First-principles data

At the ωB97X-D3(BJ) level, the gas-phase reaction Hf(CH3O)(MeCp)2(CH3) + cyclo[NHSiH2NHSiH2] → Hf(NHSiH2NHSiH2CH3)(CH3O)(MeCp)2 (second reactant: a molecular model of a silazane ring of two Si; surface modeled: silicon nitride) shows a Hirshfeld charge of the hafnium atom in the product of 0.60 e and a Si Hirshfeld charge (reaction site, product) of 0.37 e. According to r²SCAN+rVV10, the band of the Si-H stretch of SiH bonded to Si (one mode per cell) at the reacting site after the step Si2H5* → SiH* + SiH4(g) (at two bonded surface atoms (Si-Si2H5 and Si-H)) on Si(110) covered with hydrogen except at the reacting site (1.3 nm² cell) (remark: not checked against measurements; this method's intensities are noisy on Si and Ge, and weak ones by twofold or more; the product may have lower forms) has an IIR per cell (E ⊥ surface) of 3.2 km/mol. According to HSE06 on r²SCAN geometries, a Zn atom (bonded to 4 O; 3.02 Å from the defect) at interstitial H (charge -1; as H on metal; nearest metals Zn at 1.7 Å, Zn at 2.0 Å, Zn at 2.2 Å, Zn at 3.0 Å and Ga at 3.2 Å) in a-GaZnO (Ga:Zn = 1:5) (remark: such values missed their lab check; a learned potential made the glass; usually not the lowest form at this charge) has a QCC C_Q for Zn-67 of 23.2 MHz. At the ωB97M-V/SMD//B3LYP-D4 level, H₃PO₄-induced Si–O scission of Si(NHSiH₃)₂(OH)-OSiH₃ (SiON cluster model) in water (3 further explicit waters, etchant at 1 mol/L, associative path) (remark: this method missed its lab check) shows a Gibbs energy of the third reaction intermediate (adduct) minus the summed Gibbs energies of the individual reactants at 25 °C of 18.8 kJ/mol, a fourth transition-state free energy with respect to infinitely separated reactants (2 hydrogen transfers, 25 °C) of 28.6 kJ/mol, a free energy of the adduct INT4 relative to the isolated reactants at 25 °C of 6.3 kJ/mol, a Gibbs energy of the fifth transition state relative to the separated reactants (Si-O breaks and H transfer, 25 °C) of 59.5 kJ/mol and a free energy of the product complex with respect to the isolated reactants at 25 °C of 28.0 kJ/mol. According to r²SCAN+rVV10, a vacancy of O in free-standing monolayer SnO (remark: an unsure charge correction; such values missed their lab check) has an ε(2+/1+) − Ev of 0.90 eV, an Ec − ε(2+/1+) of 2.51 eV and a CTL (+2/+1) w.r.t. vacuum of -4.95 eV. At the optB88-vdW//rev-vdW-DF2 level, CHCHC* → CHC* + CH* on Mo(110) (remark: not checked against measurements) shows an energy change of the surface reaction, each species adsorbed on its own of -0.91 eV. According to PBEsol on r²SCAN geometries, platinum diffusion via vacancies in titanium carbide in Fm3̄m, no. 225 (on C's site, paired with a vacancy of C, rich limits set by the pure elements or spontaneous vacancies, ignoring other compounds) (remark: the same calculation in r2SCAN missed its lab check; diffusion in real samples may be far faster) has a diffusion activation energy at the equilibrium vacancy concentration under Ti-rich conditions of 2.40 eV and a diffusion activation energy at the equilibrium vacancy concentration under C-rich conditions of 3.07 eV. At the CCSD(T)//PBE0-D3(BJ) level, the gas-phase reaction Si(NMe2)2(OH)2 → Si(NMe2)(OH)2 + NMe2 (remark: not checked against measurements) shows a BDE at 298 K of 423.5 kJ/mol. According to r2SCAN, amorphous indium gallium zinc oxide (In:Ga:Zn = 3:1:1 in atomic ratio) with interstitial hydrogen (charge +1, as a hydroxyl whose O is bonded to Ga at 2.04 Å, In at 2.28 Å, In at 2.34 Å, with the next O 2.14 Å from H) (remark: a learned potential made the glass; this method's wavenumbers just missed their lab check) has an O-H stretching mode frequency (harmonic) of 3488 1/cm, an O-H bond length of 0.979 angstrom and a Bader charge of H of 0.60 e. According to harmonic transition-state theory on optB88-vdW//rev-vdW-DF2, the elementary step Al(N(CH₃)₂)Br₂* → AlBr₂* + N(CH₃)₂* over γ-TiAl(110) with Al termination (remark: the same calculation in rev-vdW-DF2 missed its lab check on barriers) has a log₁₀ of the forward rate constant kf (s⁻¹) at 200 °C of 4.5, a log₁₀ of the forward rate constant kf (s⁻¹) at 300 °C of 6.1, a log₁₀ of the forward rate constant kf (s⁻¹) at 400 °C of 7.2, a log10 of the reverse reaction rate per site in s⁻¹ at unit coverages and 300 °C of 8.5 and a reactive sticking coefficient at 300 °C (log10) of 0.0. At the ωB97M-V//ωB97X-D3(BJ) level, the IrFCl₂ + Cl⁺ dissociation channel of isolated IrFCl₃⁺ (remark: not checked against measurements) shows a dissociation energy at 0 K of 5.22 eV. At the r²SCAN-D4/SMD//B3LYP-D4 with no outer waters and a literature proton hydration energy level, the aqueous half-reaction [CoCl3(H2O)3] + e⁻ ⇌ [CoCl3(H2O)3]⁻ (remark: the same calculation in ωB97M-V/SMD missed its lab check; the method's mean absolute error on like measurements is 0.26 V) shows a standard reduction potential vs. SHE of 1.06 V.